First-principles data

formula, system, functional, remark, result
"a-InGaZnO4 (low density, 5.53 g/cc)", "O atom (bonded to 1 Ga and 3 Zn; 3.79 Å from the defect) at interstitial H (charge -1; as a hydroxyl; nearest metals In at 2.5 Å, Ga at 2.5 Å, Ga at 2.6 Å, Zn at 2.6 Å and In at 3.1 Å)", LAK on r2SCAN geometries, "such values missed their lab check; a learned potential made the glass; metals trap two of the electrons, and in HSE06 such forms are almost never as stable as charge +1; includes a lasting rearrangement of the glass", ¹⁷O QCC (C_Q) 1.59 MHz
wurtzite AlN co-doped with Zn (8.33% of cation sites) and Zr (8.33% of cation sites), "zero pressure, one Al40Zn4Zr4N48 SQS", r2SCAN+rVV10, -, "ε11^S (static, ⊥ c) 8.84; static relative permittivity εr along c at constant strain 11.69"
SiH3(NMe2) adsorbed on bare rutile SnO2(110), "coverage 0.78 per nm², intact", r2SCAN+rVV10, "at best metastable, as a reacted form is lower in r2SCAN+rVV10", "surface distortion energy 0.78 eV; deformation energy of the adsorbate 2.06 eV; interaction energy (E_int) of the distorted fragments, adsorbate and surface -4.80 eV; nonlocal correlation contribution to the adsorption energy (dispersion) -0.53 eV"
boron migration along a Σ5 [001](310) symmetric tilt grain boundary of bcc-W, -, RPBE, the same calculation in r2SCAN missed its lab check, "energy of substitutional B above the most favourable B configuration there 2.66 eV; relative energy of interstitial B, referenced to the most stable B state there 0.00 eV"
pristine Ru(0001), "N atom (bonded to 2 C, and to Ru of the surface) of intact adsorbed pyridine, θ = 0.99 nm⁻²", r2SCAN ΔSCF on r2SCAN+rVV10 geometries, "its lab check passed, but had no case like this", N 1s XPS peak position on a Fermi-referenced binding-energy scale calibrated with one measured line 398.11 eV
monoclinic HfO2, "Nb on the Hf site, charge +1, atom: O with 1 Nb at 1.93 Å and 2 Hf at 2.13 to 2.21 Å, 1.9 Å from the defect", r2SCAN ΔSCF, such values missed their lab check, O 1s core-level shift relative to the same site in the perfect crystal 0.66 eV; ΔEB(O 1s) relative to the perfect-crystal O site average 0.42 eV; initial-state contribution to the O 1s core-level shift relative to the same site in the perfect crystal 0.94 eV; final-state contribution to the O 1s core-level shift relative to the same site in the perfect crystal -0.28 eV
dissociation of adsorbed Al(CH3CH(CH2)CH3)(Cp) into adsorbed Al(Cp) and CH3CH(CH2)CH3 fragments on the Al/Ni-terminated NiAl(110) surface, -, harmonic transition-state theory on optB88-vdW//rev-vdW-DF2, the same calculation in rev-vdW-DF2 missed its lab check on barriers, "log10 of the forward rate coefficient in s⁻¹ at 200 °C 8.0; log10 of the forward rate coefficient in s⁻¹ at 300 °C 8.7; log10 of the forward rate coefficient in s⁻¹ at 400 °C 9.3; 300 °C reverse rate constant per site at unit coverages, log10(k/s⁻¹) 9.1"
F/Si(100)-(2×1) with F-Si-Si-F dimers, "etch step (*Si)2(*SiF)SiF + HF(g) → (*Si)(*SiF)SiF2 + *SiH (HF breaking the Si-Si back bond; doped with As; As in place of a subsurface Si, two bonds from the site), 1.18 nm² supercell", RPBE//r2SCAN+rVV10, "r2SCAN+rVV10 missed its lab check on barriers; a state is metallic, and so sensitive to the k-mesh; for very heavy doping, and the dopant's effect is uncertain by about 0.1 eV", activation barrier relative to the adsorbed reactants 1.58 eV; barrier height relative to the separated reactants 1.56 eV; backward barrier 1.77 eV
OH-terminated amorphous SiO2 (4.1 OH nm⁻²), "etch step (*O)2SiF2 + HCOOH(g) → (*O)SiF2(OCHO) + *OH (HCOOH breaking the Si-O back bond; once the site has reacted with 1 HF), at the Si atom initially bonded to two F (1.57, 1.58 Å) and two O (1.60, 1.61 Å), 1.61 Å bond cleaved, 1.45 nm² surface cell", transition-state theory on HSE06-D3(BJ)//r2SCAN+rVV10 with a ωB97M-V cluster correction, "r2SCAN+rVV10 missed its lab check on barriers; one patch of a glass that a learned potential made; one site of one small amorphous model; the surface is metastable, as it has a lower form", log10 of the reaction rate per free site in s⁻¹ from the gas phase at 1 Torr and 25 °C -3.6; log10 of the reaction rate per free site in s⁻¹ from the gas phase at 1 Torr and 250 °C -1.7; log10 of the reaction rate per free site in s⁻¹ from the gas phase at 1 Torr and 600 °C -0.5; log10 of the elementary-step rate constant in s⁻¹ from the adsorbed state at T = 25 °C -2.5; log10 of the elementary-step rate constant in s⁻¹ from the adsorbed state at T = 250 °C 3.8; log10 of the elementary-step rate constant in s⁻¹ from the adsorbed state at T = 600 °C 7.1
the reactant complex of the gas-phase protolysis TiBr4 + (CH3)2NNH2 → Ti(CH3N(CH3)NH)Br3 + HBr, singlet, PW6B95-D3(BJ)//ωB97X-D3(BJ), not checked against measurements, ΔH(298 K) relative to separated reactants -66.3 kJ mol⁻¹
amorphous In-Ga-Zn oxide (In:Ga:Zn = 10:1:1), "In atom (with a share of the trapped electrons; neighbours O at 2.12, 2.19, 2.20, 2.23 and 2.29 Å; nearest metal Zn at 3.06 Å; 2.15 Å from the defect) at an O vacancy (charge 0; the missing O was bonded to 2 In and 1 Ga; nearest metals Ga at 1.8 Å, In at 2.1 Å, In at 2.6 Å, In at 3.1 Å and In at 3.2 Å)", LAK ΔSCF on r2SCAN geometries, not checked against measurements; a learned potential made the glass; it may ionize in a larger cell, In 3d XPS binding energy shift vs. the mean over In atoms in the defect-free film -0.41 eV
planar-constrained hexagonal h-AlN with 25% of the cations replaced by Mg and 25% by Si, "zero pressure, one Al24Mg12Si12N48 SQS", r2SCAN+rVV10, -, effective coordination of N atoms 4.2; average bond length of N 1.919 angstrom
amorphous InGaO_x (In/Ga = 1/1), "In atom (bonded to 5 O; 3.83 Å from the defect) at interstitial H (charge -1; as a hydroxyl; nearest metals Ga at 2.4 Å, In at 2.6 Å, Ga at 2.9 Å, Ga at 3.0 Å and Ga at 3.1 Å)", LAK on r2SCAN geometries, "such values missed their lab check, which had only other elements; a learned potential made the glass; metals trap two of the electrons, and in HSE06 such forms are almost never as stable as charge +1; includes a lasting rearrangement of the glass", C_Q(¹¹⁵In) -156 MHz
V_O near the m-HfO2(001)/a-SiO2 interface, "1.7 Å into monoclinic HfO2 from interface 2, site bonded to 3 Hf", TASK, one site in one model; a metastable level in HSE06; the same calculation in HSE06 missed its lab check, CTL (0/-1) relative to the m-HfO2 VBM 5.19 eV; CTL (-1/-2) relative to the m-HfO2 VBM 5.24 eV
single gas-phase pair of neutral Br and Hf atoms, "energy: CM frame, scattering: classical, potential: repulsive part, state: lowest found", scalar-relativistic CCSD(T), "not checked against measurements; less sure, as one determinant describes the pair poorly", cross section for momentum transfer at an energy of 100 eV 4.96 Å²; cross section for momentum transfer at an energy of 300 eV 3.12 Å²; cross section for momentum transfer at an energy of 1000 eV 1.74 Å²
the reaction AlFI* → AlI* + F* on Al/Co-terminated CoAl(110), -, harmonic transition-state theory on r2SCAN+rVV10//rev-vdW-DF2, the same calculation in rev-vdW-DF2 missed its lab check on barriers; a bond is so stretched that an adsorbate may be little more than its pieces; the slab's lower magnetic state isn't used, log10 of the forward rate coefficient in s⁻¹ at 200 °C -4.2; log10 of the forward rate coefficient in s⁻¹ at 300 °C -1.3; log10 of the forward rate coefficient in s⁻¹ at 400 °C 0.8